First-principles data

| compound | space group | method | lowest zone-center optical phonon frequency (negative if imaginary) [1/cm] |
|---|---|---|---|
| orthorhombic Pb₃SnS₂Se₂ | Pmm2, No. 25 | SOGGA | -88.79 |